DFT results

Compound  Space group  Case  Method  Remark  E_vac − E_CBM [eV]  observed
GaTeCl  Pnnm  2D form, 3-layer-thick film  DFT-LDA  -  4.41  -
Ge2BiSbTe5  Cm  (010) surface, 6.1 Å film  r²SCAN  -  3.67  -
SnSSe  P3m1  2D form, 2-layer-thick film  r²SCAN+D3(BJ)  -  5.48  -
Ca2BaSb2 (11-20)  P-3m1  5.1 Å thick  DFT-LDA  -  2.62  -
zinc-blende GaN  F-43m  (110) surface, 6.4 Å film  LAK  -  4.11  GaN (wurtzite, P63mc): electron affinity = 4.1 eV (298 K)
KScO2  R-3m  (11-20) surface, 8.0 Å film  HSE  -  1.08  -
brookite TiO2 (010)  -  4.6 Å thick  GGA-PBEsol  -  4.70  TiO2 (phase not stated): electron affinity = 4.1 eV (from conduction band minimum versus vacuum)
AgNaClBr (11-20)  R3m  8.1 Å thick  GGA-PBEsol  -  3.25  -
AlBN2  -  thin (11-20)-oriented layer, ~8 Å slab cut parallel to {110} of the cubic parent structure, with As occupying the outermost Al sites  GGA-PBEsol  -  3.35  -
Y2Sc2Si3  P-6m2  (11-20) surface, 4.7 Å film  GGA-PBE  -  2.78  -
ordered GaTe0.5Se0.5  R3m  2D form, 3-layer-thick film  PBEsol+D3  doubtful  3.86  -
1T-HfS2  -  2D form, 2-layer-thick film  HSE  -  5.01  -
ordered In0.5Ga0.5Te  P63mc  2D form, 3-layer-thick film  PBE+D3(BJ)  doubtful  4.14  -
rutile-type ZrO2 (100)  -  12.3 Å thick  r²SCAN  -  3.73  ZrO2 (phase not stated): electron affinity = 2.4 eV
Al2InSb3 (11-20)  P3m1  8.8 Å thick  DFT-LDA  -  4.28  -
LaAlTe3  I-4m2  (100) surface, 8.8 Å film  GGA-PBEsol  -  5.14  -
RbCs2I3 (110)  I4/mmm  11.3 Å thick  PBE+D3  -  1.42  -
ordered Ga0.75Al0.25P0.25As0.75 (010)  Cm  6.0 Å thick  r²SCAN  -  4.86  -
GeSi2N4 (010)  P21/m  4.4 Å thick  PBE0@PBE  -  4.48  -
InTe  C2/m  (110) surface, 8.3 Å film  WC  -  4.61  -
Ga2NP (11-20)  P3m1  7.1 Å thick  GGA-PBE  -  4.31  -
chalcopyrite CuGaSe2  I-42d  (110) surface, 10.1 Å film  optB86b-vdW  -  4.46  CuGaSe2 (I-42d): electron affinity = 4 eV
AlH3  Pnnm  (010) surface, 3.7 Å film  HSE06@PBE  -  2.54  -
wurtzite-derived ZnSiN2 (100)  -  7.9 Å thick  PBE+D3(BJ)  -  3.28  -
SnGeSiN4  P21/m  (010) surface, 7.9 Å film  GGA-PBE  -  5.49  -
CaLiAs  P-62m  (10-10) surface, 18.6 Å film  GGA-PBE  -  2.08  -
Bi2AsSb3Se4Te5  -  2D form  vdW-DF-C09  doubtful  4.37  -
ordered GeS0.2Se0.4Te0.4 (010)  Cm  4.0 Å thick  GGA-PBEsol  -  3.72  -
AgO4I (100)  I-42m  7.8 Å thick  PBE+D3  -  5.96  -
CuNaSe (100)  P4/nmm  4.0 Å thick  revPBE  -  2.48  -
ordered W0.5Mo0.5Se2  Pmma  2D form, 2-layer-thick film  DFT-LDA  -  4.18  -
hexagonal diamond Si (11-20)  P63/mmc  H-terminated 7.6 Å slab  DFT-LDA  -  3.47  -